{"formula": "ZrNb3N4", "sg": "Pm-3m", "xc": "SevenNet-0 (machine-learned potential)", "remark": "doubtful: the cell and its end members may not have kept one structure", "mixing energy relative to ZrN and NbN in the Fm-3m structure [meV/atom]": -8.458}
{"formula": "Zr3NbN4", "sg": "Pm-3m", "xc": "SevenNet-0 (machine-learned potential)", "mixing energy relative to ZrN and NbN in the Fm-3m structure [meV/atom]": -13.17}